Calculated properties

Compound; Space group; Functional; Remark; Result
hexagonal NaCaPd6; P63/mmc, hexagonal; r2SCAN meta-GGA; the magnetic order is undecided; magnetic moment per atom 0.09 Bohr magnetons per atom
tetragonal CsCrTe (001); P4/nmm, tetragonal; r2SCAN+rVV10; -; surface energy 0.16 J m⁻²